DFT results

We ran GGA-PBEsol on Cu₂CdHfSe₂Te₂ (Fmm2, #42) (remark: without LO-TO splitting) and found that its highest Γ-point phonon frequency is 229 cm-1.
When Ba3MoO6 (C2/m) (+2% biaxial strain in the (010) plane) is calculated with r²SCAN (remark: without LO-TO splitting), the highest Γ-point phonon frequency is 747 cm-1.
We ran r²SCAN on Fe₂Zn₂Ge (P3̄m1, #164) (remark: without LO-TO splitting) and found that its highest Γ-point phonon frequency is 290 cm-1.
We ran MACE-MPA-0 (machine-learned potential) on Rb₆OTe₂ (Fm3̄m, #225) (remark: without LO-TO splitting) and found that its highest Γ-point phonon frequency is 285 cm-1.
When InAlMo2O8 (P-3m1) (+0.5% biaxial strain in the (0001) plane) is calculated with GGA-PBEsol (remark: without LO-TO splitting), the highest Γ-point phonon frequency is 983 cm-1.
We ran GGA-PBEsol on TaGe (I4₁md, #109) (remark: without LO-TO splitting) and found that its highest Γ-point phonon frequency is 262 cm-1.
When Nb₂MoCo (P4/mmm, #123) (+1.2% uniaxial strain along [001]) is calculated with r²SCAN (remark: without LO-TO splitting), the highest Γ-point phonon frequency is 246 cm-1.
We ran PET-OMAD-S (machine-learned potential) on TiAgZnCd (P4mm, #99) (remark: without LO-TO splitting) and found that its highest Γ-point phonon frequency is 226 cm-1.
When Cd₅HgSTe₅ (P3m1, #156) is calculated with Stillinger-Weber (force field) (remark: without LO-TO splitting), the highest Γ-point phonon frequency is 329 cm-1.
We ran optB88-vdW on Hg₃CdSeTe₃ (Pmm2, #25) (remark: without LO-TO splitting) and found that its highest Γ-point phonon frequency is 163 cm-1.
We ran EAM (force field) on Pt₅Au (P4/mmm, #123) (remark: without LO-TO splitting) and found that its highest Γ-point phonon frequency is 147 cm-1.
When NiAu₃In₂ (P3̄m1, #164) is calculated with r²SCAN (remark: without LO-TO splitting), the highest Γ-point phonon frequency is 164 cm-1.